r2SCAN predicts that a substitutional gallium impurity at the germanium site adjacent to a substitutional aluminum impurity at the germanium site (Ga_Ge–Al_Ge) in rutile GeO₂ in P4₂/mnm (in its lowest form at each charge) (remark: the pair may not be bound; not checked against measurements) has a lowest principal value of the force dipole tensor at defect charge q = -2, Fermi level at the top of the valence band (positive when it dilates the crystal) of 4.8 eV, a second-largest principal value of the elastic dipole tensor P_ij at q = -2 with the Fermi level at the valence band edge (positive sign for expansion) of 5.7 eV and a maximum principal elastic dipole, charge -2, E_F − E_VBM = 0 (positive for expansion) of 6.2 eV.

HSE06 predicts that interstitial beryllium adjacent to a substitutional cadmium impurity at the gallium site (Beᵢ–Cd_Ga) in wurtzite GaN in P6₃mc (in its lowest form at each charge) (remark: not checked against measurements) has a lowest principal value of the force dipole tensor at defect charge q = +1, Fermi level at the top of the valence band (positive when it dilates the crystal) of 15.4 eV, a second-largest principal value of the elastic dipole tensor P_ij at q = +1 with the Fermi level at the valence band edge (positive sign for expansion) of 18.5 eV and a maximum principal elastic dipole, charge +1, E_F − E_VBM = 0 (positive for expansion) of 19.4 eV.

DD-r2SCAN predicts that a zinc interstitial adjacent to a substitutional silver impurity at the zinc site (Znᵢ–Ag_Zn) in wurtzite ZnO (in its lowest form at each charge) (remark: not checked against measurements) has a lowest principal value of the force dipole tensor at defect charge q = +1, Fermi level at the top of the valence band (positive when it dilates the crystal) of 17.2 eV, a second-largest principal value of the elastic dipole tensor P_ij at q = +1 with the Fermi level at the valence band edge (positive sign for expansion) of 17.7 eV and a maximum principal elastic dipole, charge +1, E_F − E_VBM = 0 (positive for expansion) of 19.1 eV.

HSE06 gives a substitutional hafnium impurity at the silicon site adjacent to a substitutional fluorine impurity at the oxygen site (Hf_Si–F_O) in α-quartz SiO₂ in P3₂21 (in its lowest form at each charge) (remark: not checked against measurements) a lowest principal value of the force dipole tensor at defect charge q = +1, Fermi level at the top of the valence band (positive when it dilates the crystal) of -3.7 eV, a second-largest principal value of the elastic dipole tensor P_ij at q = +1 with the Fermi level at the valence band edge (positive sign for expansion) of 1.6 eV and a maximum principal elastic dipole, charge +1, E_F − E_VBM = 0 (positive for expansion) of 6.7 eV.

r2SCAN predicts that a substitutional nitrogen impurity at the oxygen site adjacent to a substitutional gallium impurity at the aluminum site (N_O–Ga_Al) in theta-Al₂O₃ in C2/m (in its lowest form at each charge) (remark: not checked against measurements) has a lowest principal value of the force dipole tensor at defect charge q = +1, Fermi level at the top of the valence band (positive when it dilates the crystal) of -4.7 eV, a second-largest principal value of the elastic dipole tensor P_ij at q = +1 with the Fermi level at the valence band edge (positive sign for expansion) of 8.9 eV and a maximum principal elastic dipole, charge +1, E_F − E_VBM = 0 (positive for expansion) of 14.4 eV.

r2SCAN predicts that a substitutional titanium impurity at the hafnium site adjacent to a substitutional strontium impurity at the hafnium site (Ti_Hf–Sr_Hf) in polar orthorhombic HfO₂ in Pca2₁ (in its lowest form at each charge) (remark: not checked against measurements) has a lowest principal value of the force dipole tensor at defect charge q = -2, Fermi level at the top of the valence band (positive when it dilates the crystal) of 11.0 eV, a second-largest principal value of the elastic dipole tensor P_ij at q = -2 with the Fermi level at the valence band edge (positive sign for expansion) of 14.3 eV and a maximum principal elastic dipole, charge -2, E_F − E_VBM = 0 (positive for expansion) of 23.1 eV.

r2SCAN predicts that a substitutional nitrogen impurity at the oxygen site adjacent to a substitutional gallium impurity at the hafnium site (N_O–Ga_Hf) in ordered Hf₀.₅Zr₀.₅O₂ in Pc (an ordered alloy, in its lowest form at each charge) (remark: not checked against measurements) has a lowest principal value of the force dipole tensor at defect charge q = -2, Fermi level at the top of the valence band (positive when it dilates the crystal) of -1.9 eV, a second-largest principal value of the elastic dipole tensor P_ij at q = -2 with the Fermi level at the valence band edge (positive sign for expansion) of 4.2 eV and a maximum principal elastic dipole, charge -2, E_F − E_VBM = 0 (positive for expansion) of 9.8 eV.

DD-r2SCAN gives a substitutional hafnium impurity at the silicon site adjacent to a substitutional boron impurity at the silicon site (Hf_Si–B_Si) in β-Si₃N₄ in P6₃/m (in its lowest form at each charge) (remark: the supercell may bias an open shell's anisotropy; not checked against measurements) a lowest principal value of the force dipole tensor at defect charge q = 0 (positive when it dilates the crystal) of 1.2 eV, a P_2 (q = 0), elastic dipole tensor eigenvalue with P_1 ≤ P_2 ≤ P_3 (positive for expansion) of 5.4 eV and a highest principal component of the elastic dipole tensor, P_max (charge state 0, positive for expansion of the host) of 15.6 eV.

r2SCAN predicts that a substitutional beryllium impurity at the silicon site adjacent to a substitutional boron impurity at the silicon site (Be_Si–B_Si) in 4H-SiC in P6₃mc (in its lowest form at each charge) (remark: not checked against measurements) has a lowest principal value of the force dipole tensor at defect charge q = -1, Fermi level at the top of the valence band (positive when it dilates the crystal) of -12.5 eV, a second-largest principal value of the elastic dipole tensor P_ij at q = -1 with the Fermi level at the valence band edge (positive sign for expansion) of -8.9 eV and a maximum principal elastic dipole, charge -1, E_F − E_VBM = 0 (positive for expansion) of -3.7 eV.

r2SCAN gives a substitutional nitrogen impurity at the oxygen site adjacent to a substitutional molybdenum impurity at the indium site (N_O–Mo_In) in bixbyite In₂O₃ in Ia-3 (in its lowest form at each charge) (remark: not checked against measurements) a lowest principal value of the force dipole tensor at defect charge q = +2, Fermi level at the top of the valence band (positive when it dilates the crystal) of -2.9 eV, a second-largest principal value of the elastic dipole tensor P_ij at q = +2 with the Fermi level at the valence band edge (positive sign for expansion) of -2.3 eV and a maximum principal elastic dipole, charge +2, E_F − E_VBM = 0 (positive for expansion) of 1.2 eV.

r2SCAN gives a substitutional zinc impurity at the gallium site adjacent to a substitutional cadmium impurity at the gallium site (Zn_Ga–Cd_Ga) in zinc blende GaP (in its lowest form at each charge) (remark: not checked against measurements) a lowest principal value of the force dipole tensor at defect charge q = -1, Fermi level at the top of the valence band (positive when it dilates the crystal) of -0.4 eV, a second-largest principal value of the elastic dipole tensor P_ij at q = -1 with the Fermi level at the valence band edge (positive sign for expansion) of 6.2 eV and a maximum principal elastic dipole, charge -1, E_F − E_VBM = 0 (positive for expansion) of 6.9 eV.

DD-r2SCAN predicts that Ga on Zr's site next to a vacancy of O in monoclinic ZrO2 in P21/c (in its lowest form at each charge) (remark: not checked against measurements) has a lowest principal value of the force dipole tensor at defect charge q = +1, Fermi level at the top of the valence band (positive when it dilates the crystal) of -12.4 eV, a second-largest principal value of the elastic dipole tensor P_ij at q = +1 with the Fermi level at the valence band edge (positive sign for expansion) of -6.7 eV and a maximum principal elastic dipole, charge +1, E_F − E_VBM = 0 (positive for expansion) of 0.5 eV.